| Formula | Space group | System | Theory | Result |
|---|---|---|---|---|
| In2BP3 | I-4m2 | (100) face, 7.5-Å-thick slab | mTASK | ionization energy 4.54 eV |
| Ge5Si3C6 | Cm | Al on the Si site (AlSi) (site 3 of 3), 1-in-9 replacement | LDA | electronic DOS in a window of about ±0.4 eV centered on the Fermi energy 0.139 states/eV per atom |